DFT results

* amorphous InGaZnO4 of low density (4.75 g/cm³), O atom (bonded to 2 Ga and 2 Zn; 2.83 Å from the defect) at an O vacancy holding two H (charge 0; as two H on metals; the missing O was bonded to 1 In, 1 Ga and 1 Zn; nearest metals Ga at 2.0 Å, Zn at 2.2 Å, In at 2.2 Å, Ga at 3.0 Å and Zn at 3.7 Å): r²SCAN (remark: not checked against measurements; a learned potential made the glass; with the core hole its sign may differ) initial-state contribution to the O 1s binding energy shift from the average over O atoms in the defect-free film 0.15 eV, initial-state contribution to the O 1s binding energy shift, referenced to the same atom with no defect present 0.08 eV